First-principles data

Compound & Space group & System & Theory & Work function φ [eV] \\
\hline
(10$\bar{1}$1) hexagonal RhB surface & - & - & r2SCAN & 5.24 \\
Re2Al & I4/mmm & (103) surface & r2SCAN & 5.12 \\
(111) ZrCu$_{2}$Cd surface & Fm$\bar{3}$m & - & r2SCAN & 4.38 \\
(211) Zr$_{6}$AgAu surface & Pm$\bar{3}$ & - & r2SCAN & 3.60 \\
delta-Ni2Al3 & P-3m1 & (0001) surface, no spin & r2SCAN & 4.39 \\
(10$\bar{1}$1) MgPd$_{2}$Al$_{2}$ surface & P$\bar{3}$m1 & - & r2SCAN & 3.64 \\
(101) HfPdP surface & Pnma & - & r2SCAN & 4.57 \\
ZrNbRu2 & Fm-3m & (111) surface & r2SCAN & 3.24 \\
(112) YPd$_{2}$ surface & Imma & - & r2SCAN & 3.79 \\
C14 YOs2 & P63/mmc & (0001) surface & r2SCAN & 2.65 \\
(102) Zr$_{3}$Cd surface & P4/mmm & - & r2SCAN & 4.20 \\
(010) LaNi surface & Cmcm & no spin & r2SCAN & 2.33 \\